Simulation summary

DFT (PBEsol) run on delafossite CuAlO2 [R-3m], Bi substituting for Cu, 1 in 13 finished: substitution energy = 1.68 eV
r²SCAN+rVV10 run on Mn2CoGe [F-43m], Pd substituting for Co, 1 in 8 (remark: doubtful: it includes the strain energy of another functional's geometry) finished: substitution energy = -0.13 eV